Simulation summary

compound	space group	theory	remark	top zone-centre optical mode [cm-1]
SiSn	P6_3mc	TPSS	without LO-TO splitting	341